DFT results

According to r2SCAN+rVV10 with HSE06 band edges, the beryllium oxide (10-10) (P6_3mc)/K2HgO2(001) (I4/mmm) heterojunction has a valence offset (film less substrate) of -4.23 eV and a conduction offset (film less substrate) of 2.08 eV.
According to r2SCAN+rVV10 with HSE06 band edges, P-3m1 MgBr2(0001) on Cmc21 Ag2GeS3(010) has a valence offset (film less substrate) of -1.92 eV and a conduction offset (film less substrate) of 1.92 eV.
According to r2SCAN+rVV10 with HSE06 band edges, the gallium selenide (0001) (P-6m2)/lanthanum vanadate (001) (P2_1/c) heterojunction has a valence offset (film less substrate) of 3.01 eV and a conduction offset (film less substrate) of -0.330 eV.
According to r2SCAN+rVV10, R-3c TeO3(12-32) on P42/mnm TiO2(110) has a work of separation of 0.390 J/m², a shortest distance across of 1.86 Å and an interface dipole of 1.77 eV.
At the r2SCAN+rVV10 level, the V3B4(001) (Immm)/magnesium oxide (100) (Fm-3m) interface shows a shortest distance across of 2.09 Å and an interface dipole of 2.67 eV.
According to HSE06 with spin–orbit coupling, GaAs0.75Sb0.25/In0.4375Ga0.5625As0.75Sb0.25 on In0.375Al0.625As(001) has an electron barrier from the first layer into the second of -0.185 eV, a hole barrier from the first layer into the second of -0.104 eV, a calculated first layer's gap of 0.742 eV and a calculated second layer's gap of 0.453 eV.
At the r2SCAN+rVV10 level, ruthenium aluminide (110) in contact with Zr-terminated calcium zirconate (010) (remark: this method failed a lab check: a work of adhesion's change between two substrates) shows a work of separation of 1.47 J/m², a work of adhesion (at most twice the metal's surface energy) of 1.47 J/m² and a contact angle of 117 degrees.
At the HSE06 with spin–orbit coupling level, In0.1875Ga0.8125P0.5Sb0.5/aluminum phosphide on a (110) GaAs substrate shows an electron barrier from the first layer into the second of -0.140 eV, a hole barrier from the first layer into the second of 1.39 eV, a calculated first layer's gap of 0.800 eV and a calculated second layer's gap of 2.05 eV.
At the r2SCAN+rVV10 level, the copper(111) (Fm-3m)/copper(I) iodide (111)B (F-43m) interface, coincidence cell 3 shows a shortest distance across of 2.47 Å and an interface dipole of -0.149 eV.
According to r2SCAN+rVV10, the beryllium oxide (11-20) (P6_3mc)/gallium antimonide (110) (F-43m) interface has a work of separation of 0.207 J/m², a shortest distance across of 3.10 Å and an interface dipole of 0.0315 eV.
At the r2SCAN+rVV10 level, the molybdenum(100) (Im-3m)/barium zirconate (100) (Pm-3m) interface shows a shortest distance across of 2.05 Å and an interface dipole of 1.39 eV.
According to r2SCAN+rVV10, the niobium diselenide/1L zirconium triselenide contact has a unrelaxed work of separation of 0.289 J/m², a spacing of 3.44 Å, a work function of the contact of 5.75 eV and a change of vacuum level on adding the sheet of -0.226 eV.